monoclinic hafnium(IV) oxide (P2₁/c), interstitial Fe atom, charge +1, spin 3/2, about Ci symmetry, nucleus: O with 4 Hf at 2.17 to 2.27 Å, 2.61 Å from the atom with the most spin, mean of 2 alike; hybrid DFT (HSE06); a_iso(¹⁷O): -5.77 MHz; anisotropic ¹⁷O hyperfine coupling constant b (A∥ = a + 2b): -1.49 MHz; quadrupolar coupling constant χ of oxygen-17: 1.12 MHz; quadrupolar asymmetry parameter η_Q: 0.84; Voronoi spin population of the atom: 0.018 electrons; s-orbital spin population in the atom's PAW sphere: 0.002 electrons
α-quartz silicon(IV) oxide, interstitial Ir atom, charge +1, spin 1, about C2 symmetry, nucleus: O with 2 Si at 1.61 to 1.62 Å, 3.59 Å from the atom with the most spin, mean of 2 alike; hybrid DFT (HSE06); a_iso(¹⁷O): -0.72 MHz; anisotropic ¹⁷O hyperfine coupling constant b (A∥ = a + 2b): -0.31 MHz; quadrupolar coupling constant χ of oxygen-17: -5.34 MHz; quadrupolar asymmetry parameter η_Q: 0.30; Voronoi spin population of the atom: 0.003 electrons; p-projected spin magnetization within the atom's PAW sphere: 0.001 electrons
quartz-type germanium(IV) oxide, interstitial H atom, charge 0, spin 1/2, about C1 symmetry, nucleus: O with 2 Ge at 1.73 to 1.79 Å, 1.79 Å from the atom with the most spin; DD-PBE0 on HSE06 geometries (remark: this charge is never the stable one); a_iso(¹⁷O): -121 MHz; anisotropic ¹⁷O hyperfine coupling constant b (A∥ = a + 2b): -6.92 MHz; quadrupolar coupling constant χ of oxygen-17: -8.05 MHz; Voronoi spin population of the atom: 0.053 electrons
ordered Hf₀.₅Zr₀.₅O₂ (Pc), vacancy–vacancy defect pair (V_Zr–V_O), polar orthorhombic phase, Hf and Zr in alternate (001) planes, charge -1, spin 1/2, on the O site with 1 Hf and 2 Zr at a mean 2.11 Å, about C1 symmetry, nucleus: O with 2 Hf at 2.10 to 2.11 Å and 1 Zr at 2.11 Å, 2.7 Å from the atom with the most spin; PBEsol on HSE06 geometries (remark: this charge is never the stable one); a_iso(¹⁷O): -5.05 MHz; anisotropic ¹⁷O hyperfine coupling constant b (A∥ = a + 2b): -5.31 MHz; quadrupolar coupling constant χ of oxygen-17: 1.13 MHz; Voronoi spin population of the atom: 0.032 electrons